DFT results

HISS run on trigonal BaVAsO6 (11-20) surface in P312, 5.0-Å-thick slab finished: E_vac − E_CBM = 3.99 eV
HSE06+D3(BJ) run on monoclinic Ti2VSn2S10 in C2/m, atomically thin sheet, 2-layer (remark: doubtful: this k-mesh is coarse for a metal) finished: E_vac − E_CBM = 5.94 eV
GGA-PBEsol run on orthorhombic Ga2AlP2Sb (010) surface in Imm2, 12.0-Å-thick slab finished: E_vac − E_CBM = 4.45 eV
HSE run on orthorhombic Rb3AuSn4 (001) surface in Pmmn, 13.1-Å-thick slab finished: E_vac − E_CBM = 2.86 eV
r2SCAN+SOC run on hexagonal BaAgBi (11-20) surface in P-6m2, 12.2-Å-thick slab finished: E_vac − E_CBM = 3.22 eV
HSEsol run on BeCd3S4 in I-42m, (100) surface, 14.0 Å film finished: E_vac − E_CBM = 5.17 eV
v2-sregTM run on trigonal Ga3NPSb (11-20) surface in P3m1, 5.6-Å-thick slab finished: E_vac − E_CBM = 4.43 eV
r²SCAN run on rhombohedral Ga3AlN2P2 (11-20) surface in R3m, 3.5-Å-thick slab finished: E_vac − E_CBM = 3.18 eV